At the DD-PBE0 on HSE06 geometries level, a Ti–O defect pair (Ti_Hf–O_i) in monoclinic HfO2 (charge -1, spin 1/2, about C1 symmetry, nucleus: Hf with 8 O at 2.06 to 2.31 Å, 2.18 Å from the atom with the most spin) (remark: this charge is never the stable one) shows a local spin population from Voronoi analysis of -0.012 electrons.
At the r²SCAN on HSE06 geometries level, substitutional Ir on the Si site (IrSi) in beta-CSi (3C polytype, charge 0, spin 1/2, about Cs symmetry, nucleus: C with 3 Si at 1.87 to 1.91 Å and 1 Ir at 2.00 Å, 2.0 Å from the atom with the most spin) (remark: probably depends on the cell's size) shows a local spin population from Voronoi analysis of 0.051 electrons.